DFT results

Within r2SCAN meta-GGA, RhAl (CsCl prototype), Σ3 (112)[1$\bar{1}$0] symmetric tilt grain boundary, Ge on Al site (most compressed Al substitutional site, solute coverage 1/0.87 nm⁻²) (remark: not checked against measurements) is found to have an energy change on moving the solute from a substitutional site in bulk RhAl to the segregation site of -0.27 eV.